First-principles data

DFT (LDA) run on Pb3S4Sc (Pm-3m) finished: Voigt–Reuss–Hill shear modulus = 29.72 GPa, Hill Young's modulus EH = 78.28 GPa, Poisson's ratio (Hill) = 0.317, longitudinal acoustic velocity (polycrystalline average) = 3.941 km s⁻¹, S-wave velocity of the polycrystalline material = 2.039 km s⁻¹, Debye temperature from elastic constants = 238.7 K
DFT-PBEsol run on PdPt3 (Pm-3m) finished: Voigt–Reuss–Hill shear modulus = 72.49 GPa, Hill Young's modulus EH = 199.8 GPa, maximum zone-centre phonon frequency ω_max of the modelled cell = 213.6 cm^-1, mixing enthalpy (reference states: Pd and Pt, both in space group Fm-3m) = -26.07 meV per atom, Poisson's ratio (Hill) = 0.378, longitudinal acoustic velocity (polycrystalline average) = 4.370 km s⁻¹
PET-OMAD-S (machine-learned potential) run on Mo3Ta (Cmmm) finished: Voigt–Reuss–Hill shear modulus = 82.19 GPa, Hill Young's modulus EH = 221.2 GPa, Poisson's ratio (Hill) = 0.346, longitudinal acoustic velocity (polycrystalline average) = 5.329 km s⁻¹, S-wave velocity of the polycrystalline material = 2.587 km s⁻¹, Debye temperature from elastic constants = 344.6 K
PET-OMAD-S (machine-learned potential) run on Al5TaTi2 (P4/mmm) finished: Voigt–Reuss–Hill shear modulus = 74.01 GPa, Hill Young's modulus EH = 182.0 GPa, elastic stiffness constant C11 = 179.6 GPa, elastic stiffness constant C12 = 89.76 GPa, elastic stiffness constant C13 = 69.85 GPa, elastic stiffness constant C33 = 192.3 GPa